Simulation summary

LiNaB2N2H10 (space group P-1) by r2SCAN+rVV10 → hole effective mass at 2° from the a axis 1.0 m_0, hole effective mass at 5° from the normal to the ab plane 18 m_0, effective mass of holes at 11° to the ac-plane normal 32 m_0
Zn2CaN2 (space group P-3m1) by r²SCAN → hole eff. mass (ab plane) 0.58 m_0, mh* along c 1.6 m_0
SnMn2Na2S6 (space group C2/m) by r²SCAN → hole effective mass at 6° from the a axis 1.8 m_0, hole effective mass at 6° from the normal to the ab plane 8.4 m_0, hole effective mass along [010] 10 m_0
SbS2 (space group C2/m) by r2SCAN+rVV10 → hole effective mass along [010] 0.28 m_0, mh* along a 0.29 m_0, mh* (⊥ ab plane) 3.3 m_0
Nb2MnMg2O8 (space group C2/c) by r2SCAN+U → mh* along c 8.1 m_0, hole effective mass along [010] 37 m_0
Rb2Sc2NpS6 (space group C2/m) by r2SCAN+rVV10 → hole effective mass along [010] 3.6 m_0, mh* along a 7.7 m_0
Na3La2TmTe6 (space group C2/m) by r2SCAN+rVV10 → hole effective mass at 7° from the normal to the ab plane 0.86 m_0, hole effective mass at 7° from the a axis 0.98 m_0, hole effective mass along [010] 1.0 m_0
C6H14ClNO5 (space group P21) by r2SCAN+rVV10 → hole mass along an axis tilted 10° from [10−1] 12 m_0, hole mass along an axis tilted 4° from [101] 16 m_0, hole effective mass along [010] 40 m_0
Mn3CoMgO8 (space group R-3m) by r2SCAN+U → hole eff. mass (ab plane) 4.0 m_0, mh* along c 3.6 m_0
Ba3NCl3 (space group C2/m) by r2SCAN+rVV10 → hole mass along an axis tilted 5° from [101] 5.2 m_0, hole mass along an axis tilted 12° from [10−1] 12 m_0, hole effective mass along [010] 33 m_0
DyAsTe (space group Pnma) by r²SCAN → mh* along a 0.23 m_0, hole effective mass along [010] 0.36 m_0, mh* along c 0.99 m_0
CuY2S4 (space group P21/c) by r²SCAN → hole effective mass along [010] 2.0 m_0, hole effective mass at 10° from the normal to the ab plane 2.1 m_0, hole effective mass at 10° from the a axis 3.9 m_0
K4(Se2)(SeH)2 (space group C2/m) by r2SCAN+rVV10 → hole effective mass along [010] 0.85 m_0, hole effective mass at 2° from the a axis 2.8 m_0, hole effective mass at 2° from the normal to the ab plane 19 m_0
InGaSeS (space group P3m1) by r2SCAN+rVV10 → hole eff. mass (ab plane) 2.4 m_0, mh* along c 0.16 m_0
Y2HfO5 (space group C2/c) by r²SCAN → hole effective mass at 7° from the normal to the ab plane 1.8 m_0, hole effective mass at 7° from the a axis 3.3 m_0, hole effective mass along [010] 4.7 m_0
SiP2S6 (space group R3) by r2SCAN+rVV10 → hole eff. mass (ab plane) 1.3 m_0, mh* along c 8.0 m_0